[rev-vdW-DF2] decomposition step of surface-bound cyclic CCH2CH2CH(O)CHCH2CH2CH to cyclic CCH(O)CH2CH2CCHCH2CH2 plus adsorbed H on Ru(0001): C–H distance in the transition state, breaking bond = 1.63 Å, absolute value of the transition-state imaginary frequency, frozen slab = 764 cm-1, Bader charge on the adsorbate in the transition state (net) = -1.11 e, ZPVE correction to the forward barrier height = -0.13 eV